DFT results

Compound  Theory  Remark  Result
single Cl-for-O substitution in amorphous-phase In2O3  r2SCAN  a learned potential made the glass; not checked against measurements; the sites that gave a value needn't be typical  standard deviation over sites of the reaction energy for filling the O vacancy from ½Cl2 (charge 0 when empty, +1 when filled, Fermi level at the CBM) 0.36 eV; standard deviation over sites of the reaction energy for filling the O vacancy from ½Cl2 (charge +2 when empty, +1 when filled, Fermi level at the CBM) 0.26 eV
Cl-for-O substitution in amorphous Ga-Zn oxide with 1 Ga to every 5 Zn  HISS  a learned potential made the glass; not checked against measurements  standard deviation over sites of the reaction energy for filling the O vacancy from ½Cl2 (charge 0 when empty, +1 when filled, Fermi level at the CBM) 0.64 eV; standard deviation over sites of the reaction energy for filling the O vacancy from ½Cl2 (charge +2 when empty, +1 when filled, Fermi level at the CBM) 0.66 eV
one F atom replacing one O atom in amorphous In-Ga-Zn oxide (In:Ga:Zn atomic ratio 10:1:1)  HSE06  a learned potential made the glass; not checked against measurements  standard deviation over sites of the reaction energy for filling the O vacancy from ½F2 (charge +2 when empty, +1 when filled, Fermi level at the CBM) 0.37 eV
Cl-for-O substitution in amorphous In-Ga oxide with 3 In to every 1 Ga  HSE06  a learned potential made the glass; not checked against measurements; the sites that gave a value needn't be typical  standard deviation over sites of the reaction energy for filling the O vacancy from ½Cl2 (charge 0 when empty, +1 when filled, Fermi level at the CBM) 0.33 eV
F-for-O substitution in amorphous In-Zn oxide with 5 In to every 1 Zn  HISS  a learned potential made the glass; not checked against measurements; the sites that gave a value needn't be typical  standard deviation over sites of the reaction energy for filling the O vacancy from ½F2 (charge +2 when empty, +1 when filled, Fermi level at the CBM) 0.49 eV; standard deviation over sites of the reaction energy for filling the O vacancy from ½F2 (charge 0 when empty, +1 when filled, Fermi level at the CBM) 0.82 eV
one F atom replacing one O atom in amorphous In-Ga-Zn oxide (In:Ga:Zn atomic ratio 2:1:3)  HISS  a learned potential made the glass; not checked against measurements  standard deviation over sites of the reaction energy for filling the O vacancy from ½F2 (charge 0 when empty, +1 when filled, Fermi level at the CBM) 0.49 eV
one N atom replacing one O atom in amorphous In-Ga-Zn oxide (In:Ga:Zn atomic ratio 4:2:3)  r2SCAN  a learned potential made the glass; not checked against measurements, and a related check on crystals missed; the sites that gave a value needn't be typical  standard deviation over sites of the reaction energy for filling the O vacancy from ½N2 (charge +2 when empty, -1 when filled, Fermi level at the CBM) 0.73 eV
one N atom replacing one O atom in amorphous In-Ga-Zn oxide (In:Ga:Zn atomic ratio 1:3:2)  HISS  a learned potential made the glass; not checked against measurements, and a related check on crystals missed  standard deviation over sites of the reaction energy for filling the O vacancy from ½N2 (charge 0 when empty, -1 when filled, Fermi level at the CBM) 0.64 eV; standard deviation over sites of the reaction energy for filling the O vacancy from ½N2 (charge +2 when empty, -1 when filled, Fermi level at the CBM) 0.64 eV
chlorine-on-oxygen substitutional defect in InGaZnO4 (amorphous, 3 K/ps cooling)  HSE06 (relaxed in HSE06)  a learned potential made the glass; not checked against measurements  standard deviation over sites of the reaction energy for filling the O vacancy from ½Cl2 (charge 0 when empty, +1 when filled, Fermi level at the CBM) 0.58 eV; standard deviation over sites of the reaction energy for filling the O vacancy from ½Cl2 (charge +2 when empty, +1 when filled, Fermi level at the CBM) 0.72 eV
one Cl atom replacing one O atom in amorphous In-Ga-Zn oxide (In:Ga:Zn atomic ratio 4:1:1)  HSE06  a learned potential made the glass; not checked against measurements; the sites that gave a value needn't be typical  standard deviation over sites of the reaction energy for filling the O vacancy from ½Cl2 (charge +2 when empty, +1 when filled, Fermi level at the CBM) 0.66 eV
F on O's site in amorphous In-Zn oxide (In:Zn = 1:2)  r2SCAN  a learned potential made the glass; not checked against measurements; the sites that gave a value needn't be typical  standard deviation over sites of the reaction energy for filling the O vacancy from ½F2 (charge 0 when empty, +1 when filled, Fermi level at the CBM) 0.40 eV
one Cl atom replacing one O atom in amorphous In-Ga-Zn oxide (In:Ga:Zn atomic ratio 2:3:1)  HSE06  a learned potential made the glass; not checked against measurements; the sites that gave a value needn't be typical  standard deviation over sites of the reaction energy for filling the O vacancy from ½Cl2 (charge 0 when empty, +1 when filled, Fermi level at the CBM) 0.63 eV; standard deviation over sites of the reaction energy for filling the O vacancy from ½Cl2 (charge +2 when empty, +1 when filled, Fermi level at the CBM) 0.59 eV